DFT results

single iridium adatom at the B-type step edge, with its triangular microfacet, on zirconium (0001) by transition-state theory on RPBE with PBEsol's prefactor (remark: the same calculation in r2SCAN+rVV10 missed its lab check on barriers; the program warned about an electronic state; the slab's magnetism may be an artefact) => step-edge diffusion hop rate per path along the lower side of the step at 25 °C 1.9e+10 s⁻¹, step-edge diffusion hop rate per path along the lower side of the step at 100 °C 4.7e+10 s⁻¹